| compound | symmetry | case | functional | remark | result |
|---|---|---|---|---|---|
| TiN(100) (clean surface) | - | C atom (bonded to H, 2 C and Co; one of 2 alike) of intact adsorbed CoCp(CO)2, at a coverage of 0.86/nm² | r²SCAN+rVV10 | partly dissociated, with a bond stretched by over 18% | bonded C–H distance 1.08 Å; length of the shortest carbon–carbon bond 1.42 Å; largest bond length d(C–C) 1.44 Å; bonded C–Co distance 2.23 Å; z coordinate relative to the highest non-hydrogen atom of the slab without adsorbate 3.6 Å |
| a-Al<sub>2</sub>O<sub>3</sub> (7.2 F/nm²) | - | C atom (bonded to H, N and C; one of 2 alike) of intact adsorbed pyridine, at a coverage of 0.90/nm² | r²SCAN+rVV10 | one small patch, and a learned potential made the glass; the surface is metastable, as it has a lower form | bonded C–H distance 1.08 Å; bonded C–N distance 1.35 Å; length of the C–C bond 1.38 Å; z coordinate relative to the highest non-hydrogen atom of the slab without adsorbate 0.8 Å |
| AlN(10-10), with one NH2 on each top Al and one H on each top N | - | C atom (in C3H9AlNO; bonded to 3 H and C; one of 2 alike) of the adsorbed product of the step N-AlMe(OiPr)* + NH3 → N-Al(NH2)(OiPr)* + CH4 (earlier: AlMe2(OiPr) monomer binds at N-H and loses Me as CH4), coverage 1.08 per nm² | r²SCAN+rVV10 | the product may have lower forms | bonded C–H distance 1.09 Å; length of the C–C bond 1.52 Å; z coordinate relative to the highest non-hydrogen atom of the slab without adsorbate 2.4 Å |
| dehydrated amorphous SiO<sub>2</sub> with strained, exposed Si sites and 1.4 free OH/nm² | - | C atom (bonded to H and 2 C; one of 5 alike) of intact adsorbed aniline, at a coverage of 0.69/nm² | r²SCAN+rVV10 | one small patch, and a learned potential made the glass; the surface is metastable, as it has a lower form | bonded C–H distance 1.08 Å; length of the C–C bond 1.39 Å; z coordinate relative to the highest non-hydrogen atom of the slab without adsorbate 0.0 Å |
| bare Co(0001) | - | C atom (in C4H9S; bonded to 2 H and 2 C; one of 2 alike) of reacted BuSH (split into C4H9S (on Co) and H (on Co)), coverage 1.19 per nm² | r²SCAN+rVV10 | other products may be lower | bonded C–H distance 1.10 Å; length of the C–C bond 1.52 Å; z coordinate relative to the highest non-hydrogen atom of the slab without adsorbate 3.6 Å |
| bare RuAl(110) | - | C atom (bonded to H and 2 C, and to Ru of the surface; one of 2 alike) of intact adsorbed Pt(MeCp)Me3, coverage 1.00 per nm² | r²SCAN+rVV10 | partly dissociated, with a bond stretched by over 18%; at best metastable, as a reacted form is lower | bonded C–H distance 1.09 Å; length of the shortest carbon–carbon bond 1.46 Å; largest bond length d(C–C) 1.48 Å; C(adsorbate)-Ru(surface) bond distance 2.32 Å; z coordinate relative to the highest non-hydrogen atom of the slab without adsorbate 2.4 Å |
| p(2×1)-O/Mo(110) (0.5 ML, threefold hollow) | - | C atom (bonded to 3 H and C; one of 2 alike) of intact adsorbed iPrOH, at a coverage of 0.89/nm² | r²SCAN+rVV10 | - | bonded C–H distance 1.09 Å; length of the C–C bond 1.51 Å; z coordinate relative to the highest non-hydrogen atom of the slab without adsorbate 2.8 Å |
| clean Ru(0001) | - | C atom (in C10H24N3W; bonded to 3 H and C; one of 6 alike) of reacted W(NtBu)2(NMe2)2 (split into C10H24N3W (on Ru) and C2H6N (on Ru)), at a coverage of 0.63/nm² | r²SCAN+rVV10 | other products may be lower | bonded C–H distance 1.09 Å; length of the C–C bond 1.54 Å; z coordinate relative to the highest non-hydrogen atom of the slab without adsorbate 4.6 Å |
| hydroxylated (-111) surface of monoclinic HfO<sub>2</sub> with 2.3 terminal and 2.3 bridging OH groups per nm² | - | C atom (in C5HF6O2; bonded to H and 2 C) of reacted hexafluoroacetylacetone (enol) (split into C5HF6O2 (on Hf) and H (on O)), at a coverage of 0.76/nm² | r²SCAN+rVV10 | other products may be lower | bonded C–H distance 1.08 Å; length of the shortest carbon–carbon bond 1.39 Å; largest bond length d(C–C) 1.40 Å; z coordinate relative to the highest non-hydrogen atom of the slab without adsorbate 2.3 Å |
| C | Fd-3m | interstitial C next to interstitial H, charge -1, Cs symmetry | PBEsol at r²SCAN's lattice | - | C–H bond length at the defect 1.029 Å |
| Si(100)-(2×1), with one OH and one H on each dimer, and every OH on the same side of the row | - | C atom (in C5H9N2, which has no bond to the surface; bonded to 3 H and N; C-N 1.45 Å) of reacted 1,3-dimethylimidazol-2-ylidene (turned into C5H9N2 (with H from the slab, with no bond to the surface)), coverage 0.85 per nm² | r²SCAN+rVV10 | other products may be lower | bonded C–H distance 1.09 Å; z coordinate relative to the highest non-hydrogen atom of the slab without adsorbate 2.2 Å |
| hydroxylated w-ZnO(0001) with a bridging OH coverage of 5.6 nm⁻² | - | C atom (in C2H5S; bonded to 3 H and C) of the adsorbed product of the step OH* + EtSH → SEt* + H2O, at a coverage of 0.92/nm² | r²SCAN+rVV10 | the slab has an unscreened polarization field; the product may have lower forms | bonded C–H distance 1.09 Å; length of the C–C bond 1.52 Å; z coordinate relative to the highest non-hydrogen atom of the slab without adsorbate 2.3 Å |